Simulation summary

DD-r2SCANH with spin-orbit coupling predicts that BaSn<sub>3</sub>O<sub>4</sub> (P-62c) has a calculated band gap of 3.12 eV.

the study of doping limits (r2SCAN, against HSE06's band edges) predicts that Mg2CdWO6 (magnesium cadmium tungsten oxide) (R3) has an n-type doping limit below the CBM of 0.73 eV.

r2SCAN+rVV10 predicts that K<sub>2</sub>PdC<sub>2</sub> (P-3m1) has a shear modulus of elasticity of 17 GPa and a Young's modulus of elasticity of 44 GPa.

r2SCAN predicts that interstitial F in V2SiO7 (Pa-3) (remark: with the framework broken) has an E<sub>bind</sub> (single F interstitial) of 0.06 eV.

r2SCANh predicts that ScIn<sub>23</sub>Al<sub>8</sub>P<sub>32</sub> (P-42m) has a mean atomic volume of 24.2 Å3/atom.

r2SCAN gives Y<sub>5</sub>Ga<sub>2</sub>Sb (I4/mcm) a magnetic moment of 0.00 μB per atom.

r2SCAN predicts that Nb18Al6C12O (P-62m) (no spin) has a mean atomic volume of 13.2 Å3/atom.

r2SCAN gives Ti<sub>2</sub>PtAl<sub>3</sub> (Cmmm) a heat of formation of -0.72 eV/atom.